Computed values

Compound, Case, Method, Remark, Segregation energy from a substitutional site in bulk Cu (negative if bound) [eV]
Zn at the Σ9 (111)/(-1-15)[1-10] asymmetric tilt grain boundary in fcc Cu, "substituting for Cu 0.7 Å from the boundary plane, one solute atom per 1.00 nm²", r2SCAN, this method missed its lab check, -0.04